First-principles data

Crystal & Space group & Method & Density of states within about 0.4 eV of the Fermi level [states/eV per atom] \\
\hline
Hf4Ru7Ge6 & Im-3m & rev-vdW-DF2 & 0.546 \\